Task: estimate the OFR2 result for Pb1 Sn2 Ti3 Zr3 (P-62m) (remark: doubtful: it includes the strain energy of another functional's geometry).
Answer: energy of formation -0.4 eV/atom

Q: What does PBEsol give for Al2 Au8 Mg1 (C2/m) (remark: without LO-TO splitting)?
A: The top optical phonon is 270 cm-1.

Task: estimate the r2SCAN+D3(BJ) result for a sheet of ZrVSe4 (P2/m) (2 layers).
Answer: net moment 0.2 μB/atom

Q: What does r2SCAN give for Al1 Ir2 Mg1 (P4/mmm)?
A: The bulk modulus is 206 GPa.

Q: What does rVV10 give for a Bi atom occupying a Te lattice site (Bi_Te) (next to 1 V and 2 Zr) in Te8 V1 Zr3 (R-3m) (substitution level 1/16)?
A: The lattice constant a is 7.830 Å, the lattice constant c is 21.00 Å, the mean distance from the doped site to its 3 nearest neighbours is 3.040 Å and the change in volume per atom is -0.376 %.

Task: estimate the r2SCAN+rVV10 result for a nanosheet of Ge1 Sb1 Te3 (R3m) (3 ML).
Answer: theoretical band gap 0.0 eV

Q: What does rVV10 give for a sheet of ZrTeHI (R3m) (4 layers) (remark: doubtful)?
A: The work function is 3.1 eV.

Task: estimate the PET-MAD-S 1.6 (machine-learned potential) result for Ag1 Cd2 F12 K1 La2 (P-6).
Answer: energy of formation -3.3 eV/atom

Task: estimate the r2SCAN result for Ga1 O1 Sc3 (Pm-3m).
Answer: density of states within about 0.4 eV of the Fermi level 0.633 states/eV per atom

Q: What does TM give for ytterbium dibromide (010) (Pbcn) (thickness t = 8.1 Å) (remark: doubtful: it includes the strain energy of another functional's geometry)?
A: The surface energy is 0.4 J/m2.

Q: What does r2SCAN give for a neutral Mn-on-Sc antisite in Sc2MnPt9 (P4/mmm) (24-atom cell)?
A: The density of states within about 0.4 eV of the Fermi level is 0.684 states/eV per atom, the spin polarisation near the Fermi level is 13.93 %, the net spin moment of the cell is 13.61 μB and the largest spin moment on one atom is 4.072 μB.

Q: What does HSE06 give for a neutral vacant Zr site (Va_Zr) (site 2 of 2) in Al1 Cu1 Zr1 (P-6m2) (36-atom supercell, referenced to the pure elements) (remark: doubtful: it includes the strain energy of another functional's geometry)?
A: The defect formation energy is 3.7 eV.

Q: What does MACE-MPA-0 (machine-learned potential) give for Mn3FeB2C2 (Pm) (remark: doubtful: it relaxed to a cell whose proportions differ from the given one's by over 8%)?
A: The transverse speed of sound in a polycrystal is 4.143 km/s and the elastic Debye temperature is 704.0 K.

Q: What does r2SCAN give for Ga2 Sc2 Zr1 (100) (P4/mbm) (thickness t = 11.4 Å)?
A: The density of states within about 0.2 eV of the Fermi level is 1.129 states/eV per atom.

Q: What does HISS give for Mn5Si3-type Y5Si3?
A: The density of states within about 0.4 eV of the Fermi level is 0.410 states/eV per atom.

Task: estimate the PBEsol result for magnesium telluride (Fm-3m).
Answer: bulk modulus 50 GPa